{"compound": "baddeleyite-type HfO2", "system": "Sn_Hf–Si_Hf center, charge state +1, C1 symmetry", "method": "DFT-r2SCAN", "mean Si–O distance (defect Si to 4 O neighbours) [Å]": 1.659, "net integrated spin magnetization [μB]": 1}